compound	symmetry	case	method	(0001) out-of-plane strain [%]
trigonal Al3P2As	#164	+3% equibiaxial strain in (0001)	r2SCAN	-2.166
In4C2Sn	R3m	+3% biaxial strain in the (0001) plane	rev-vdW-DF2	-1.748
hexagonal WMoSe2Te2	#187	+0.75% equibiaxial strain in (0001)	r²SCAN+D3(BJ)	-0.339
trigonal RuCoNiSi6	#156	+1.5% equibiaxial strain in (0001)	PBE	-1.278